Computed values

kesterite Cu2BeSnSe4, (112) face / r²SCAN+rVV10 (remark: may be polar) / surface energy: 0.60 J/m²
Ni2V2O7 (nickel(II) pyrovanadate) (space group P2_1/c), (010) face / r2SCAN / ionization potential: 7.52 eV
Li2BaSe2 (space group P-3m1) / r2SCAN / energy of formation: -1.76 eV per atom
Ag2HgSiTe4 (space group I-42m), Be_i / r²SCAN, against HSE06's band edges / defect's donor level, below the conduction-band bottom: 0.07 eV / defect's deepest level, from the nearer band edge: 0.07 eV